* an N dangling bond (backed by three Ga) with added H near the interface of Si3N4 on GaN(1-100), 1.1 Å into the GaN from interface 2: r2SCAN (remark: one site in one model; this method missed its lab check) nitrogen-hydrogen bond length, charge state 0 1.021 angstrom, harmonic N-H stretching-mode wavenumber (q = 0) 3389 1/cm, anharmonic N-H stretch vibration wavenumber, q = 0 3213 1/cm, harmonic N-D stretch wavenumber at charge state 0 2476 1/cm, anharmonic ν(N-D), q = 0 2382 1/cm